{"formula": "Nb4B2SnAs", "sg": "P-6m2", "case": "vanadium incorporated on the Nb sublattice (site 1 of 2), 1/16 substitution", "xc": "r2SCAN", "average DOS within approximately ±0.4 eV of the Fermi level [states/eV per atom]": 0.349}
{"formula": "Mo5B3", "sg": "Fmmm", "xc": "r2SCAN", "average DOS within approximately ±0.4 eV of the Fermi level [states/eV per atom]": 0.492}